{"compound": "NO(ads) on Ru(0001) with an initial acetylacetonate coverage of 2.5 per nm²", "system": "1.59 nm² cell, acac: acetylacetonate", "method": "rev-vdW-DF2", "remark": "this method missed its lab check on clean surfaces; the clean surface's cell may differ in width", "change in adsorption energy from the clean surface (positive if weaker) [eV]": 0.04}
{"compound": "oxygen adatom on the (110) face of molybdenum with a pre-existing adlayer of 2.3 2,4-pentanedionate ligands per nm²", "system": "1.75 nm² cell, acac: acetylacetonate", "method": "r2SCAN+rVV10//rev-vdW-DF2", "remark": "the same calculation in rev-vdW-DF2 missed its lab check on clean surfaces; the layer has a lower arrangement that the search missed; the clean surface's cell may differ in width", "change in adsorption energy from the clean surface (positive if weaker) [eV]": -0.11}
{"compound": "CH3CH2OH(ads) on Ir(111) precovered with cyclopentadienyl (Cp) groups at 1.9 per nm²", "system": "slab cell with a surface area of 1.61 nm²", "method": "RPBE//rev-vdW-DF2", "remark": "the same calculation in rev-vdW-DF2 missed its lab check on clean surfaces; the layer has a lower arrangement that the search missed; the clean surface's cell may differ in width; it binds differently on the clean surface", "change in adsorption energy from the clean surface (positive if weaker) [eV]": 0.28}